First-principles data

Within DFT (r2SCAN), Sc3AuC [P-6] is found to have a states at the Fermi level per eV per atom of its element (Sc 3d) of 1.12, a states at the Fermi level per eV per atom of its element (Au 5d) of 0.069 and a states at the Fermi level per eV per atom of its element (C 2p) of 0.14.
FeWO4Cl [P4/nmm] was studied in r2SCAN+U+rVV10, where its electron mass (in the ab plane) equals 7.1 m_e and its electron mass (along c) equals 32 m_e.
C7H6BNO2 [Fdd2] was studied in r2SCAN+rVV10 shifted to the HSE06 gap, where its refractive index at 589 nm (along a) equals 1.73, its refractive index at 589 nm (along b) equals 2.13 and its refractive index at 589 nm (along c) equals 1.77.
Within DFT (r2SCAN), LaZn2Sn2 [I4/mmm] is found to have an absorption of a small sphere in water (400 to 700 nm) of 13 μm²/μm³ and an absorption of a small sphere in water (700 to 1350 nm) of 3.3 μm²/μm³.
Within DFT (r2SCAN), MoNi8Ir2 [P-1] is found to have an electrons per atom (filled shells, Mo 4d) of 5.3, a band centre from the Fermi level (filled shells, Mo 4d) of -3.59 eV, an electrons per atom (filled shells, Ni 3d) of 8.8, a band centre from the Fermi level (filled shells, Ni 3d) of -2.18 eV, an electrons per atom (filled shells, Ir 5d) of 8.0 and a band centre from the Fermi level (filled shells, Ir 5d) of -3.82 eV.
RhIr4 [I4/m] was studied in DFT (r2SCAN), where its mean interband ε2 from 800 to 2500 nm equals 56.
Ag3Al5 [Cm] was studied in DFT (r2SCAN), where its shear modulus equals 42.8 GPa, its Young's modulus equals 112 GPa, its Poisson ratio equals 0.31, its density equals 5.83 g/cm³, its hydrostatic bulk modulus equals 100 GPa and its universal anisotropy index equals 0.39.
LaTcRhSi2 [I-4m2] was studied in DFT (r2SCAN), where its mean Bader basin volume (La) equals 20.6 Å³, its mean Bader basin volume (Tc) equals 19.0 Å³, its mean Bader basin volume (Rh) equals 19.5 Å³ and its mean Bader basin volume (Si) equals 15.6 Å³.